Crystal & Space group & Theory & Result \\
\hline
FrRuS2 & Immm & r²SCAN+rVV10 & electron mass (along b) 1.3 m_e; electron mass (along c) 4.7 m_e; electron mass (along a) 7.3 m_e \\
RbBa$_2$V$_2$F$_{11}$ & No. 139 & r²SCAN+U shifted to the HSE06 gap & onset of direct absorption at 1 per μm 6.21 eV; calculated onset above band gap 2.66 eV; onset of direct absorption at 10 per μm 6.24 eV; direct absorption at 589 nm 0.00 per μm; efficiency of an ideal solar cell 0.5 μm thick by direct absorption 0.0 % \\
ordered Hf$_{0.5}$Ti$_{0.5}$Ga & No. 123 & r²SCAN & electrons per atom (filled shells, Ga 4p) 2.3; band centre from the Fermi level (filled shells, Ga 4p) -3.23 eV \\
Ge7Si9 & P1 & r²SCAN & electrons per atom (filled shells, Ge 4s) 1.3; band centre from the valence band top (filled shells, Ge 4s) -9.32 eV; electrons per atom (filled shells, Ge 4p) 2.8; band centre from the valence band top (filled shells, Ge 4p) -3.66 eV; electrons per atom (filled shells, Si 3p) 2.7; band centre from the valence band top (filled shells, Si 3p) -3.85 eV \\
AgAu$_2$Te$_4$ & No. 88 & r²SCAN+rVV10 & interband ε2 (0.5 eV) 26; interband ε2 (0.75 eV) 24; interband ε2 (1 eV) 25; interband ε2 (1.25 eV) 25; interband ε2 (1.5 eV) 24; interband ε2 (2 eV) 21 \\
Y$_6$MnAs$_2$ & No. 189 & r²SCAN+rVV10 & shear modulus 40.7 GPa; Young's modulus 101 GPa; Poisson ratio 0.24; density 5.34 g/cm³; hydrostatic bulk modulus 62.8 GPa; universal anisotropy index 0.22 \\
CaCuN & No. 123 & r²SCAN & interband ε2 (0.5 eV) 6.3; interband ε2 (0.75 eV) 6.9; interband ε2 (1 eV) 6.0; interband ε2 (1.25 eV) 6.1; interband ε2 (1.5 eV) 6.3; interband ε2 (2 eV) 4.7 \\
La$_8$IrPt$_3$Te$_4$ & No. 166 & r²SCAN+rVV10 & shear modulus 25.8 GPa; Young's modulus 68.4 GPa; Poisson ratio 0.33; density 8.15 g/cm³; hydrostatic bulk modulus 64.9 GPa; universal anisotropy index 0.36 \\
Sc5Si2Te2 & Cmce & r²SCAN & formation energy -1.06 eV/atom \\
ordered Hg$_{0.2}$Cd$_{0.8}$Te & No. 160 & r²SCAN+rVV10 & electron mass (in the ab plane) 0.065 m_e; electron mass (along c) 0.087 m_e \\
Pd$_8$InGa$_2$ & No. 12 & r²SCAN & absorption of a small sphere in water (400 to 700 nm) 21 μm²/μm³; absorption of a small sphere in water (700 to 1350 nm) 5.2 μm²/μm³ \\
PaAt$_4$ & No. 12 & HSE06 & calculated band gap 2.60 eV \\